Simulation summary

Crystal & Space group & System & Functional & Result & observed \\
\hline
Ga5Sb4As & R3m & - & PET-OMat-S (machine-learned potential) & lowest q = 0 optical phonon frequency ν$_{opt}$ (minus sign if imaginary) 33.05 cm⁻¹ & - \\
IrMoO$_{5}$ & Amm2, orthorhombic & under biaxial strain of -1.2% in the (001) plane & DFT (r2SCAN) & lattice parameter a 3.717 Å; lattice constant b 3.875 Å; lattice parameter c 12.45 Å; calculated density 6.819 g/cm3; average nearest-neighbor distance ⟨d$_{NN}$⟩ 1.870 Å; shortest bond length from Ir to its first coordination sphere 1.859 Å & - \\
GaN & P6$_{3}$/mmc, hexagonal & under 10 GPa pressure & GW (G0W0 from PBE) & theoretical VBM–CBM gap 2.98 eV & GaN (wurtzite, P63mc) at ambient pressure: band gap = 3.42 eV (300 K) \\
Li$_{2}$BiNbO$_{6}$ & R3, rhombohedral & +1.5% strain along [0001], no Poisson relaxation & DFT (PBEsol) & effective mass of electrons 0.74 mₑ & - \\